Calculated properties

alpha-ThSi2-type strontium disilicide, conduction-band electrons
functional: HSE06 + SOC
thermopower at 900 K for a doping level of 1e+18 cm⁻³: -3 uV/K
thermopower at 900 K for a doping level of 1e+19 cm⁻³: -3 uV/K
thermopower at 900 K for a doping level of 1e+20 cm⁻³: -4 uV/K
thermopower at 900 K for a doping level of 1e+21 cm⁻³: -4 uV/K

NaBS$_{2}$O$_{8}$ in P2/c, p-type conduction
functional: HSE06 + SOC
remark: The holes are so heavy that they may hop rather than move in bands, which the calculation assumes
thermopower at 900 K for a doping level of 1e+18 cm⁻³: 807 uV/K
thermopower at 900 K for a doping level of 1e+19 cm⁻³: 609 uV/K
thermopower at 900 K for a doping level of 1e+20 cm⁻³: 411 uV/K
thermopower at 900 K for a doping level of 1e+21 cm⁻³: 217 uV/K

BaBiVO5 in P-1, electrons
functional: r2SCAN + SOC
thermopower at 900 K for a doping level of 1e+18 cm⁻³: -770 uV/K
thermopower at 900 K for a doping level of 1e+19 cm⁻³: -572 uV/K
thermopower at 900 K for a doping level of 1e+20 cm⁻³: -373 uV/K
thermopower at 900 K for a doping level of 1e+21 cm⁻³: -172 uV/K

titanium(IV) oxide(B), conduction-band electrons
functional: HSE06 + SOC
thermopower at 900 K for a doping level of 1e+18 cm⁻³: -776 uV/K
thermopower at 900 K for a doping level of 1e+19 cm⁻³: -578 uV/K
thermopower at 900 K for a doping level of 1e+20 cm⁻³: -380 uV/K
thermopower at 900 K for a doping level of 1e+21 cm⁻³: -190 uV/K

MgCdTe$_{2}$ in P3m1, conduction-band electrons
functional: r2SCAN + SOC
thermopower at 900 K for a doping level of 1e+18 cm⁻³: -399 uV/K
thermopower at 900 K for a doping level of 1e+19 cm⁻³: -211 uV/K
thermopower at 900 K for a doping level of 1e+20 cm⁻³: -80 uV/K

Cu$_{2}$InGaSe$_{4}$ in I-4, p-type conduction
functional: HSE06 + SOC
thermopower at 900 K for a doping level of 1e+18 cm⁻³: 682 uV/K
thermopower at 900 K for a doping level of 1e+19 cm⁻³: 502 uV/K
thermopower at 900 K for a doping level of 1e+20 cm⁻³: 310 uV/K
thermopower at 900 K for a doping level of 1e+21 cm⁻³: 145 uV/K

AsTeSe$_{2}$ in P1, conduction-band electrons
functional: HSE06 + SOC
thermopower at 900 K for a doping level of 1e+18 cm⁻³: -682 uV/K
thermopower at 900 K for a doping level of 1e+19 cm⁻³: -486 uV/K
thermopower at 900 K for a doping level of 1e+20 cm⁻³: -292 uV/K
thermopower at 900 K for a doping level of 1e+21 cm⁻³: -124 uV/K

Bi3InO6 in R-3, electrons
functional: r2SCAN + SOC
thermopower at 900 K for a doping level of 1e+18 cm⁻³: -756 uV/K
thermopower at 900 K for a doping level of 1e+19 cm⁻³: -558 uV/K
thermopower at 900 K for a doping level of 1e+20 cm⁻³: -361 uV/K
thermopower at 900 K for a doping level of 1e+21 cm⁻³: -174 uV/K

In7AlSb8 in F-43m, holes
functional: r2SCAN + SOC
remark: The undoped crystal's own electrons and holes change the coefficient by 10 μV/K or more up to 10¹⁸ per cm³ at 300 K, up to 10¹⁹ at 600 K and up to 10¹⁹ at 900 K, and the second set's often at heavier doping and lower temperature too. Those values, of which some even have their sign reversed, hang on the gap, and on giving electrons and holes the same relaxation time. r2SCAN usually makes a gap too narrow. HSE06 gives these bands a gap of 0.38 eV
thermopower at 900 K for a doping level of 1e+18 cm⁻³: -65 uV/K
thermopower at 900 K for a doping level of 1e+19 cm⁻³: 177 uV/K
thermopower at 900 K for a doping level of 1e+20 cm⁻³: 187 uV/K
thermopower at 900 K for a doping level of 1e+21 cm⁻³: 65 uV/K

HfSi$_{2}$O$_{6}$ in C2/c, p-type conduction
functional: HSE06 + SOC
thermopower at 900 K for a doping level of 1e+18 cm⁻³: 827 uV/K
thermopower at 900 K for a doping level of 1e+19 cm⁻³: 628 uV/K
thermopower at 900 K for a doping level of 1e+20 cm⁻³: 430 uV/K
thermopower at 900 K for a doping level of 1e+21 cm⁻³: 234 uV/K

CuCd2InS4 in I-42m, electrons
functional: HSE06 + SOC
thermopower at 900 K for a doping level of 1e+18 cm⁻³: -408 uV/K
thermopower at 900 K for a doping level of 1e+19 cm⁻³: -219 uV/K
thermopower at 900 K for a doping level of 1e+20 cm⁻³: -80 uV/K

RbF·H$_{2}$O in Pnma, conduction-band electrons
functional: r2SCAN + SOC
thermopower at 900 K for a doping level of 1e+18 cm⁻³: -549 uV/K
thermopower at 900 K for a doping level of 1e+19 cm⁻³: -352 uV/K
thermopower at 900 K for a doping level of 1e+20 cm⁻³: -168 uV/K

La$_{2}$AuAs$_{2}$O in C2/m, p-type conduction
functional: HSE06 + SOC
thermopower at 900 K for a doping level of 1e+18 cm⁻³: -3 uV/K
thermopower at 900 K for a doping level of 1e+19 cm⁻³: 75 uV/K
thermopower at 900 K for a doping level of 1e+20 cm⁻³: 162 uV/K

RuAsP in Pmn2$_{1}$, p-type conduction
functional: r2SCAN + SOC
remark: The undoped crystal's own electrons and holes change the coefficient by 10 μV/K or more up to 10¹⁸ per cm³ at 600 K and up to 10¹⁹ at 900 K, and the second set's often at heavier doping and lower temperature too. Those values hang on the gap, and on giving electrons and holes the same relaxation time. r2SCAN usually makes a gap too narrow. HSE06 gives these bands a gap of 0.98 eV
thermopower at 900 K for a doping level of 1e+18 cm⁻³: 76 uV/K
thermopower at 900 K for a doping level of 1e+19 cm⁻³: 326 uV/K
thermopower at 900 K for a doping level of 1e+20 cm⁻³: 374 uV/K
thermopower at 900 K for a doping level of 1e+21 cm⁻³: 205 uV/K

NaInS2 in R-3m, holes
functional: r2SCAN + SOC
thermopower at 900 K for a doping level of 1e+18 cm⁻³: 834 uV/K
thermopower at 900 K for a doping level of 1e+19 cm⁻³: 636 uV/K
thermopower at 900 K for a doping level of 1e+20 cm⁻³: 438 uV/K
thermopower at 900 K for a doping level of 1e+21 cm⁻³: 244 uV/K

zinc orthosilicate-III in Pnma, conduction-band electrons
functional: HSE06 + SOC
thermopower at 900 K for a doping level of 1e+18 cm⁻³: -515 uV/K
thermopower at 900 K for a doping level of 1e+19 cm⁻³: -319 uV/K
thermopower at 900 K for a doping level of 1e+20 cm⁻³: -141 uV/K

Y$_{2}$HfO$_{5}$ in Cmcm, p-type conduction
functional: HSE06 + SOC
thermopower at 900 K for a doping level of 1e+18 cm⁻³: 790 uV/K
thermopower at 900 K for a doping level of 1e+19 cm⁻³: 592 uV/K
thermopower at 900 K for a doping level of 1e+20 cm⁻³: 394 uV/K
thermopower at 900 K for a doping level of 1e+21 cm⁻³: 201 uV/K

Ag$_{2}$InBSe$_{4}$ in I-4, p-type conduction
functional: r2SCAN + SOC
remark: The undoped crystal's own electrons and holes change the coefficient by 10 μV/K or more up to 10¹⁸ per cm³ at 900 K, and the second set's often at heavier doping and lower temperature too. Those values hang on the gap, and on giving electrons and holes the same relaxation time. r2SCAN usually makes a gap too narrow. HSE06 gives these bands a gap of 1.51 eV
thermopower at 900 K for a doping level of 1e+18 cm⁻³: 501 uV/K
thermopower at 900 K for a doping level of 1e+19 cm⁻³: 569 uV/K
thermopower at 900 K for a doping level of 1e+20 cm⁻³: 375 uV/K
thermopower at 900 K for a doping level of 1e+21 cm⁻³: 183 uV/K

thulium orthovanadate (TmVO$_{4}$) in I4$_{1}$/amd, conduction-band electrons
functional: HSE
thermopower at 900 K for a doping level of 1e+18 cm⁻³: -655 uV/K
thermopower at 900 K for a doping level of 1e+19 cm⁻³: -457 uV/K
thermopower at 900 K for a doping level of 1e+20 cm⁻³: -264 uV/K
thermopower at 900 K for a doping level of 1e+21 cm⁻³: -100 uV/K

silver bismuth ditelluride (AgBiTe$_{2}$) in R-3m, p-type conduction
functional: r2SCAN + SOC
remark: The undoped crystal's own electrons and holes change the coefficient by 10 μV/K or more up to 10²⁰ per cm³ at 300 K, up to 10²⁰ at 600 K and up to 10²¹ at 900 K, and the second set's often at heavier doping and lower temperature too. Those values hang on the overlap, and on giving electrons and holes the same relaxation time. r2SCAN can close a real gap. HSE06 gives these bands a gap of 0.15 eV
thermopower at 900 K for a doping level of 1e+18 cm⁻³: 18 uV/K
thermopower at 900 K for a doping level of 1e+19 cm⁻³: 22 uV/K
thermopower at 900 K for a doping level of 1e+20 cm⁻³: 62 uV/K
thermopower at 900 K for a doping level of 1e+21 cm⁻³: 123 uV/K

InP5 in Pmc21, holes
functional: HSE06 + SOC
thermopower at 900 K for a doping level of 1e+18 cm⁻³: 424 uV/K
thermopower at 900 K for a doping level of 1e+19 cm⁻³: 475 uV/K
thermopower at 900 K for a doping level of 1e+20 cm⁻³: 286 uV/K
thermopower at 900 K for a doping level of 1e+21 cm⁻³: 118 uV/K

Bi$_{2}$OS$_{2}$ in Cmc2$_{1}$, p-type conduction
functional: r2SCAN + SOC
remark: The undoped crystal's own electrons and holes change the coefficient by 10 μV/K or more up to 10¹⁸ per cm³ at 900 K, and the second set's often at heavier doping and lower temperature too. Those values hang on the gap, and on giving electrons and holes the same relaxation time. r2SCAN usually makes a gap too narrow. HSE06 gives these bands a gap of 1.29 eV
thermopower at 900 K for a doping level of 1e+18 cm⁻³: 602 uV/K
thermopower at 900 K for a doping level of 1e+19 cm⁻³: 460 uV/K
thermopower at 900 K for a doping level of 1e+20 cm⁻³: 268 uV/K
thermopower at 900 K for a doping level of 1e+21 cm⁻³: 110 uV/K

Li2Ti6O13 in C2/m, electrons
functional: HSE06 + SOC
remark: The electrons are so heavy that they may hop rather than move in bands, which the calculation assumes
thermopower at 900 K for a doping level of 1e+18 cm⁻³: -857 uV/K
thermopower at 900 K for a doping level of 1e+19 cm⁻³: -658 uV/K
thermopower at 900 K for a doping level of 1e+20 cm⁻³: -460 uV/K
thermopower at 900 K for a doping level of 1e+21 cm⁻³: -261 uV/K

CaLaAgF$_{6}$ in P3, p-type conduction
functional: r2SCAN + SOC
remark: The holes are so heavy that they may hop rather than move in bands, which the calculation assumes
thermopower at 900 K for a doping level of 1e+18 cm⁻³: 850 uV/K
thermopower at 900 K for a doping level of 1e+19 cm⁻³: 651 uV/K
thermopower at 900 K for a doping level of 1e+20 cm⁻³: 453 uV/K
thermopower at 900 K for a doping level of 1e+21 cm⁻³: 253 uV/K

Yb2CdSb2 in Cmc21, holes
functional: r2SCAN + SOC
remark: The undoped crystal's own electrons and holes change the coefficient by 10 μV/K or more up to 10²¹ per cm³ at 300 K, up to 10²¹ at 600 K and up to 10²¹ at 900 K, and the second set's often at heavier doping and lower temperature too. Those values, of which some even have their sign reversed, hang on the overlap, and on giving electrons and holes the same relaxation time. r2SCAN can close a real gap. HSE06 gives these bands no gap; The holes are so heavy that they may hop rather than move in bands, which the calculation assumes
thermopower at 900 K for a doping level of 1e+18 cm⁻³: -79 uV/K
thermopower at 900 K for a doping level of 1e+19 cm⁻³: -79 uV/K
thermopower at 900 K for a doping level of 1e+20 cm⁻³: -80 uV/K
thermopower at 900 K for a doping level of 1e+21 cm⁻³: -86 uV/K

Li$_{2}$MgBr$_{4}$ in Cmmm, p-type conduction
functional: HSE06 + SOC
thermopower at 900 K for a doping level of 1e+18 cm⁻³: 792 uV/K
thermopower at 900 K for a doping level of 1e+19 cm⁻³: 594 uV/K
thermopower at 900 K for a doping level of 1e+20 cm⁻³: 397 uV/K
thermopower at 900 K for a doping level of 1e+21 cm⁻³: 206 uV/K

Li$_{8}$CeO$_{6}$ in R-3, p-type conduction
functional: HSE06 + SOC
thermopower at 900 K for a doping level of 1e+18 cm⁻³: 847 uV/K
thermopower at 900 K for a doping level of 1e+19 cm⁻³: 648 uV/K
thermopower at 900 K for a doping level of 1e+20 cm⁻³: 450 uV/K
thermopower at 900 K for a doping level of 1e+21 cm⁻³: 252 uV/K

BaCaMgAs$_{2}$ in Cmc2$_{1}$, conduction-band electrons
functional: r2SCAN + SOC
remark: The undoped crystal's own electrons and holes change the coefficient by 10 μV/K or more up to 10¹⁸ per cm³ at 900 K, and the second set's often at heavier doping and lower temperature too. Those values hang on the gap, and on giving electrons and holes the same relaxation time. r2SCAN usually makes a gap too narrow. HSE06 gives these bands a gap of 1.19 eV
thermopower at 900 K for a doping level of 1e+18 cm⁻³: -545 uV/K
thermopower at 900 K for a doping level of 1e+19 cm⁻³: -365 uV/K
thermopower at 900 K for a doping level of 1e+20 cm⁻³: -189 uV/K
thermopower at 900 K for a doping level of 1e+21 cm⁻³: -89 uV/K

TbIrSi$_{3}$ in I4mm, p-type conduction
functional: HSE
thermopower at 900 K for a doping level of 1e+18 cm⁻³: 5 uV/K
thermopower at 900 K for a doping level of 1e+19 cm⁻³: 5 uV/K
thermopower at 900 K for a doping level of 1e+20 cm⁻³: 5 uV/K
thermopower at 900 K for a doping level of 1e+21 cm⁻³: 5 uV/K

BaMgTe$_{2}$O$_{7}$ in Ama2, conduction-band electrons
functional: r2SCAN + SOC
thermopower at 900 K for a doping level of 1e+18 cm⁻³: -679 uV/K
thermopower at 900 K for a doping level of 1e+19 cm⁻³: -481 uV/K
thermopower at 900 K for a doping level of 1e+20 cm⁻³: -282 uV/K
thermopower at 900 K for a doping level of 1e+21 cm⁻³: -88 uV/K

AgIn5Se4S4 in P-42m, holes
functional: HSE06 + SOC
thermopower at 900 K for a doping level of 1e+18 cm⁻³: 733 uV/K
thermopower at 900 K for a doping level of 1e+19 cm⁻³: 550 uV/K
thermopower at 900 K for a doping level of 1e+20 cm⁻³: 352 uV/K
thermopower at 900 K for a doping level of 1e+21 cm⁻³: 152 uV/K

CdI2-type hafnium(IV) telluride, p-type conduction
functional: r2SCAN + SOC
remark: The undoped crystal's own electrons and holes change the coefficient by 10 μV/K or more up to 10²⁰ per cm³ at 300 K, up to 10²⁰ at 600 K and up to 10²¹ at 900 K, and the second set's often at heavier doping and lower temperature too. Those values, of which some even have their sign reversed, hang on the overlap, and on giving electrons and holes the same relaxation time. r2SCAN can close a real gap. HSE06 gives these bands no gap
thermopower at 900 K for a doping level of 1e+18 cm⁻³: -43 uV/K
thermopower at 900 K for a doping level of 1e+19 cm⁻³: -42 uV/K
thermopower at 900 K for a doping level of 1e+20 cm⁻³: -36 uV/K
thermopower at 900 K for a doping level of 1e+21 cm⁻³: 30 uV/K